DFT results

Compound; Space group; System; Functional; Result
InGaZnO4; P2/m; Cr on Ga's site, Ga and Zn ordered in rows, charge 0, spin 3/2, about Cs symmetry, nucleus: Zn with 4 O at 1.98 to 2.01 Å, 3.35 Å from the atom with the most spin, mean of 2 alike; r²SCAN on HSE06 geometries; "quadrupole coupling eQVzz/h of ⁶⁷Zn -6.32 MHz; net spin on the atom (in its Voronoi cell) 0.004 electrons"
ZnO; -; Zn-site Ag, charge +1, spin 1, about Cs symmetry, nucleus: Zn with 4 O at 1.95 to 2.02 Å, 3.42 Å from the atom with the most spin, mean of 3 alike; HSE06; "quadrupole coupling eQVzz/h of ⁶⁷Zn 12.0 MHz; field-gradient asymmetry η 0.44; net spin on the atom (in its Voronoi cell) 0.003 electrons; net s spin on the atom (in its PAW sphere) -0.002 electrons; net p spin on the atom (in its PAW sphere) -0.002 electrons; net d spin on the atom (in its PAW sphere) 0.008 electrons"